Calculated properties

Task: estimate the HISS result for a (100)-oriented VMoTiO6 surface in P4_2nm (7.0 Å thin film) (remark: doubtful: this k-mesh is coarse for a metal).
Answer: ionization potential 7.10 eV

In the lab, MoO3 (α, orthorhombic) shows a band gap of 3.0 eV (bulk, approximate value).
Task: estimate the HSE06 result for molybdenum trioxide-II.
Answer: calculated widest gap near the Fermi level 3.282 eV and calculated gap between filled and empty levels 3.282 eV